First-principles data

1. Si on Ta's site in amorphous TaN, mean over sites: r²SCAN (remark: not checked against measurements; a learned potential made the glass) ΔE_sub, reference: bulk Si, bulk Ta 1.81 eV
2. substitutional S on one Si site 3.1 Å below the Si-terminated C54-TiSi₂(111) surface, axis convention a < b < c: BEEF-vdW on rescaled rev-vdW-DF2 geometries (remark: the same calculation in rev-vdW-DF2 missed its lab check on pure metals; the clean surface is partly reconstructed) E_sub (S from H₂S(g) − H₂(g), Si to Si(s)) 0.27 eV, solute segregation energy (zero at the corresponding site 4.4 Å deep, negative where this site is more stable) 0.01 eV
3. Pt in place of one Mo atom 4.6 Å below the Mo(100) surface: r2SCAN+rVV10 on rescaled rev-vdW-DF2 geometries (remark: the same calculation in rev-vdW-DF2 missed its lab check on pure metals) Pt_Mo defect formation energy with chemical potentials from solid Pt and solid Mo 0.16 eV
4. Zn substituting for one Si atom at a depth of 0.4 Å in Si-terminated TaSi₂(101̄2): r2SCAN+rVV10 on rescaled rev-vdW-DF2 geometries (remark: the same calculation in rev-vdW-DF2 missed its lab check on pure metals) Zn_Si defect formation energy with chemical potentials from solid Zn and solid Si 0.77 eV, solute segregation energy (zero at the corresponding site 4.2 Å deep, negative where this site is more stable) -0.26 eV
5. tungsten in place of an tantalum atom in amorphous Ta₇₅Si₂₅, site-averaged: PBEsol on r2SCAN geometries (remark: not checked against measurements; a learned potential made the glass) ΔE_sub, reference: bulk W, bulk Ta 0.08 eV
6. Si substituting for one Ru atom in the top layer of the Al/Ru-terminated RuAl(110) surface: r2SCAN+rVV10 on rescaled rev-vdW-DF2 geometries (remark: the same calculation in rev-vdW-DF2 missed its lab check on pure metals; the slab may have a lower magnetic state) Si_Ru defect formation energy with chemical potentials from solid Si and solid Ru -0.86 eV, solute segregation energy (zero at the corresponding site 4.2 Å deep, negative where this site is more stable) -1.57 eV
7. Pt in place of one Al atom 5.5 Å below the Al-terminated γ-TiAl(110) surface, indices of the four-atom cell: rev-vdW-DF2 (remark: this method missed its lab check on pure metals) Pt_Al defect formation energy with chemical potentials from solid Pt and solid Al -1.20 eV
8. substitutional S at the Al site 4.1 Å below the Al/Co-terminated CoAl(110) surface: r2SCAN+rVV10 on rescaled rev-vdW-DF2 geometries (remark: the same calculation in rev-vdW-DF2 missed its lab check on pure metals; the slab may have a lower magnetic state) E_sub (S from H₂S(g) − H₂(g), Al to Al(s)) 2.82 eV